Computed values

cubic LiPdP [F-43m, No. 216] by PBEsol -> lowest optical-branch frequency at the BZ center (negative for an imaginary mode) 242.1 cm^-1, electron-phonon coupling parameter 0.665, electron mean free path at 300 K 5.140 nm
chalcopyrite zinc silicon nitride by SOGGA (remark: without LO-TO splitting) -> highest-frequency Γ mode without LO–TO splitting 890 cm^-1